NbFeCo4 (space group F-43m), neutral Fe-on-Nb antisite, 24-atom cell, from the pure elements; MACE-MPA-0 (machine-learned potential); ΔEf: 1.53 eV
Pb2CdTe3 (space group P-3m1), neutral Cd vacancy, 24-atom host supercell, chemical potentials taken from the elemental phases; r2SCAN+rVV10; ΔEf: 1.93 eV
CsHgAlF6 (space group P312), neutral native Cs interstitial, 27-atom host supercell, chemical potentials taken from the elemental phases; r2SCAN+D3(BJ)-ATM; ΔEf: -2.31 eV
Sc5Ga2Te (space group Fmmm), neutral Sc vacancy (12-fold site), 32-atom cell, from the pure elements; PET-OMAD-S (machine-learned potential); ΔEf: 1.80 eV
ordered In0.5Al0.5P0.125As0.875 (space group R3m), neutral In vacancy (site 1 of 4), 48-atom host supercell, chemical potentials taken from the elemental phases; DFT-r2SCAN; ΔEf: 3.63 eV
ZnO (zinc monoxide) (space group Pbca), neutral native Zn interstitial, 32-atom cell, Zn-rich growth conditions; PET-OMat-S (machine-learned potential); ΔEf: 2.84 eV
La4RuGa2 (space group P1), neutral Ru on the La site (site 4 of 8), 28-atom host supercell, chemical potentials taken from the elemental phases; DFT-HSE06 (remark: doubtful: it includes the strain energy of another functional's geometry); ΔEf: 1.23 eV
HfTi3VN5 (space group Cm), neutral V-on-Ti antisite (site 3 of 3), 30-atom cell, from the pure elements; DFT-HSE06 (remark: doubtful: it includes the strain energy of another functional's geometry); ΔEf: 1.45 eV
Hf3Ta2S2Se8 (space group Cm), neutral Hf vacancy (site 3 of 3), 30-atom cell, from the pure elements; MS-PBEl (remark: doubtful: it includes the strain energy of another functional's geometry); ΔEf: 5.31 eV
Zr6C3O2 (space group C2/m), neutral O vacancy, 33-atom cell, from the pure elements; DFT-r2SCAN; ΔEf: 5.71 eV
CsLaCdTe3 (space group Cmcm), neutral Te vacancy (5-fold site), 36-atom host supercell, chemical potentials taken from the elemental phases; N12; ΔEf: 2.16 eV
ordered Zr3In0.25Al0.75 (space group P4/mmm), neutral native Al interstitial, 32-atom host supercell, chemical potentials taken from the elemental phases; DFT-PBEsol; ΔEf: 3.28 eV